Simulation summary

We ran HISS on La$_4$Al$_3$GaO$_{12}$ [P-1] and found that its calculated band-gap energy is 6.2 eV.